First-principles data

## C4Br6 (space group R-3m), at 4.5 GPa
rVV10 results
volume per atom: 21.2 Å3/atom

## Hf3PbO (space group Cmcm)
PBEsol results
near-Fermi-level density of states (DOS, window half-width ≈ 0.2 eV): 0.569 states/eV per atom

## Cd7STe6 (space group I-4m2)
mBEEF results
remark: doubtful: it includes the strain energy of another functional's geometry
formation enthalpy: -0.57 eV atom⁻¹

## NbSi₂O₆ (space group P3̄1m, no. 162), +1.5% uniaxial strain along [0001], other dimensions held
PET-MAD-S 1.6 (machine-learned potential) results
total energy per atom referenced to zero strain: 2.543 meV per atom
uniaxial stress σ (positive in tension): 5.787 GPa

## Sc₅Sb₄Te (space group Immm, no. 71)
mBEEF results
near-Fermi-level density of states (DOS, window half-width ≈ 0.2 eV): 0.250 states/eV per atom

## C₆H₇FO₃ (space group P1, no. 1), at 4 GPa
HSE06+BSE results
binding energy Eb of the lowest-energy direct exciton: 2.041 eV
refractive index at 589 nm including excitonic effects: 1.724

## MnFe₂Pt₂Pd₅ (space group P4mm, no. 99), -1.6% biaxial strain in the (001) plane
SevenNet-0 (machine-learned potential) results
volume per atom: 13.9 Å3/atom

## MgPd₅Al₄ (space group P4/mmm, no. 123), -1% biaxial strain in the (100) plane
SCAN results
near-Fermi-level density of states (DOS, window half-width ≈ 0.2 eV): 0.326 states/eV per atom